Computed values

Task: estimate the r2SCAN result for ordered Nb₂In₀.₅Al₀.₅C in P6̄m2, No. 187.
Answer: volume 15.2 Å3/atom

Task: estimate the r2SCAN result for TlPd(SO₄)₂ in P1̄, No. 2.
Answer: volume 14.1 Å3/atom

Task: estimate the r2SCAN+U+rVV10 result for AgCuNpCl6 in P-31c.
Answer: volume 24.1 Å3/atom

Q: What does r2SCAN+rVV10 give for ordered K₀.₈Na₀.₂I in R3̄m, No. 166?
A: The volume is 40.8 Å3/atom.

Task: estimate the r2SCAN result for Ba2Cu3Si5 in Ibam.
Answer: volume 19.0 Å3/atom

Q: What does r2SCAN+rVV10 give for AcMgGeCl in R-3m?
A: The volume is 27.6 Å3/atom.

Q: What does r2SCAN give for K₂CdZrO₄ in P2/m, No. 10?
A: The volume is 14.9 Å3/atom.

Task: estimate the r2SCAN+U result for NaNp2F8 in P-1.
Answer: volume 14.1 Å3/atom